crystal  space group  system  method  result
SnIn$_5$Sb$_2$AsTe  P1, No. 1  (001) in-plane biaxial strain of +1%  r2SCAN  longest Sb–neighbour distance in the first coordination sphere 2.876 Å; ε$_{zz}$ (z normal to the (001) plane) -0.920 %
InGaPSb  P2221  +2% biaxial strain in the (001) plane  r2SCAN  longest Sb–neighbour distance in the first coordination sphere 2.777 Å; ε$_{zz}$ (z normal to the (001) plane) -1.894 %
AgSbS$_{16}$F$_6$  C2/c, No. 15  at a pressure of 2 GPa  r2SCAN+D3(BJ)  longest Sb–neighbour distance in the first coordination sphere 1.900 Å; volume strain ε$_V$ -9.667 %
Al$_5$P$_2$AsSb$_2$  Imm2, No. 44  at a pressure of 6 GPa  HSE06  longest Sb–neighbour distance in the first coordination sphere 2.556 Å; volume strain ε$_V$ -6.942 %